Computed values

Ca5ZnO6 (C2/m) by r2SCAN with HSE06 band edges -> p-type doping limit above the VBM 0.64 eV, n-type pinning energy below the conduction band minimum 1.58 eV
ZnY2S4 (Pnma), (110) surface, 2 S termination above ZnS2, from the bulk band edges by HSE06 -> ionization potential 7.1 eV
Nb3NaO8 (Ibam), (101) surface, a half layer of O termination above O by r²SCAN -> offset of occupied surface levels above the VB edge 0.24 eV, average surface stress (fxx + fyy)/2 (positive in tension) 2.8 N/m
Cr3Sc2Si4 (P4_12_12), (001) surface, a half layer of Sc termination above Cr and, on the other side, a half layer of Sc termination above Si by r²SCAN -> mean specific surface energy 2.06 J/m^2, average isotropic surface stress (positive = tensile) 0.6 N/m
BiSbTe3 (P2/m), Bi vacancy, in the growth that favours it most by r2SCAN+rVV10 with HSE06 band edges (remark: further charges may be stable) -> formation energy in the +1 charge state with the Fermi level at the valence band maximum 0.95 eV, formation energy in the -3 charge state with the Fermi level at the valence band maximum 1.24 eV
NbBi3O7 (C222_1), (110) surface, a half layer of O termination above Bi, Bi, a half layer of O and O by r²SCAN -> E_surf 0.5 J/m^2
ordered AgAlTe1.5S0.5 (C2), (001) surface, Ag termination above Te, from the bulk band edges by r2SCAN+rVV10 -> ionization potential 5.4 eV
AlCa3N3 (P2_1/c), Si_Al center, in the growth limit that most favours this defect by r2SCAN with HSE06 band edges (remark: further charges may be stable) -> formation energy in the +1 charge state with the Fermi level at the valence band maximum -1.51 eV, formation energy in the -1 charge state with the Fermi level at the valence band maximum 5.68 eV
Zn2MgO3 (Cc), (101) surface, Zn2MgO3 termination above Zn2MgO3 by r²SCAN -> mean specific surface energy 1.28 J/m^2, average isotropic surface stress (positive = tensile) -0.8 N/m
Cu2SrGeSe4 (Ama2) by r2SCAN with HSE06 band edges -> p-type doping limit above the VBM -0.03 eV, n-type pinning energy below the conduction band minimum 0.87 eV
LiGaSi2O6 (C2/c), N on O's site, site 8f at 0.11 0.42 0.14 by r2SCAN with HSE06 band edges (remark: The perfect crystal gains by a distortion that a defect or a carrier set off in another calculation, so it is probably unstable at 0 K, and these numbers are for the undistorted form) -> number of unpaired spins in charge state +1 2, number of unpaired spins in charge state 0 1, number of unpaired spins in charge state -1 0.00
NiIr2Si (I4/mcm), (001) surface, 2 Ir termination above NiSi and, on the other side, NiSi termination above 2 Ir by r²SCAN -> mean specific surface energy 2.74 J/m^2, average isotropic surface stress (positive = tensile) 3.1 N/m
corundum (Al2O3), nearest-neighbor La_Al–v_Al pair by HSE06 (remark: La_Al–v_Al(-3) may not be converged; La_Al–v_Al can rearrange into a lower defect) -> metastable (3−/2−) thermodynamic transition level above the valence band edge 2.33 eV, metastable (3−/2−) thermodynamic transition level below the conduction band edge 5.77 eV
CaAl2Si2-type Cd2BaAs2, (10-12) surface, As termination above Cd, from the bulk band edges by HSE06 -> conduction band minimum below the vacuum level 3.4 eV
Ge, Se_Ge center, in the growth limit that most favours this defect by r2SCAN with HSE06 band edges (remark: further charges may be stable) -> defect formation energy with EF halfway between the VBM and CBM 1.90 eV
L10 GaTi, (110) surface, GaTi termination above GaTi by r²SCAN -> outward relaxation of surface Ti atoms relative to the slab center 0.00 Å, outward relaxation of surface Ga atoms relative to the slab center 0.04 Å